{"compound": "Ga2SbAs", "space_group": "#99", "system": "two-dimensional (2D) nanosheet, 2 layers", "method": "PBE+D3(BJ)", "⟨d_NN⟩ [angstrom]": 2.656, "z_max − z_min of the atomic positions [angstrom]": 8.157, "average layer-to-layer distance [angstrom]": 4.835}
{"compound": "Ni", "space_group": "Fm-3m", "system": "(111) surface, 6.1 Å film", "method": "DFT (LDA)", "vacuum work function [eV]": 5.12, "measured": "work function 5.22 eV (fcc, single crystal, (111) face, thermionic emission)"}
{"compound": "η2-AlCu", "space_group": "#12", "system": "substitutional Ag on the Cu site (site 3 of 3), 1 in 15", "method": "DFT (LDA)", "lattice parameter a [angstrom]": 11.91, "b [angstrom]": 4.034, "cell length c [angstrom]": 6.824, "average of the 11 shortest interatomic distances from the doping site [angstrom]": 2.621, "relative change in volume per atom [%]": 1.770}
{"compound": "BAlN2", "space_group": "P3m1", "system": "(11-20) surface, 4.3 Å film", "method": "PBE+D3(BJ)", "IP [eV]": 4.92}
{"compound": "LaRu2P2", "space_group": "#139", "method": "r2SCAN+rVV10", "electronic density of states near the Fermi level (within about 0.2 eV) [states/eV per atom]": 0.454}
{"compound": "Mo3TeSe5", "system": "sheet", "method": "DFT-PBEsol", "remark": "doubtful", "electron affinity [eV]": 3.66}
{"compound": "InAlN2", "space_group": "#156", "method": "DFT-PBEsol", "volume [Å3/atom]": 12.9}
{"compound": "Si3C2Ge", "space_group": "#25", "system": "substitutional B on the Si site (site 2 of 4), 1 in 12", "method": "DFT-PBEsol", "energy of substitution [eV]": 0.25}
{"compound": "B1 GeC", "system": "(001) facet, 6.5 Å film", "method": "DFT-r2SCAN", "⟨d_NN⟩ [angstrom]": 2.141, "vertical distance between the film's topmost and bottommost nuclei [angstrom]": 4.284, "shortest nearest-neighbor distance [angstrom]": 2.140}
{"compound": "ScSbSe2Te", "space_group": "#160", "system": "two-dimensional (2D) nanosheet, 3 layers", "method": "DFT (LDA)", "remark": "doubtful", "vacuum work function [eV]": 5.78}
{"compound": "W3S5Se", "system": "two-dimensional (2D) nanosheet", "method": "DFT-PBEsol", "remark": "doubtful", "electron affinity [eV]": 3.59}
{"compound": "VTi3Si4", "space_group": "Pmmm", "method": "DFT-PBEsol", "electronic density of states near the Fermi level (within about 0.4 eV) [states/eV per atom]": 0.644}
{"compound": "TiGe3N4O2", "space_group": "#1", "method": "AM05", "remark": "doubtful", "m_e* [m0]": 3.71}
{"compound": "W3MoSe8", "space_group": "#187", "system": "substitutional I on the Se site (site 2 of 4), 1 in 32", "method": "rVV10", "remark": "doubtful", "calculated largest energy gap near the Fermi level [eV]": 0.552}
{"compound": "Sb4SSe2Te3", "system": "neutral vacant Se site (3-fold site) in a sheet, 20-atom cell, from the pure elements", "method": "DFT-PBEsol", "formation enthalpy [eV]": 1.39}
{"compound": "Ge6Si", "space_group": "#12", "system": "neutral vacant Ge site (site 6 of 6), 56-atom cell, Si-rich", "method": "PET-OMat-S (machine-learned potential)", "formation enthalpy [eV]": 2.41}